{"compound": "Hf2Ti3RhSb3", "space_group": "P63/mcm", "method": "PBEsol", "V/N [Å^3/atom]": 18.5}
{"compound": "Au₃GdO₆", "space_group": "P3̄, trigonal", "method": "PBE0", "calculated energy gap [eV]": 4.02}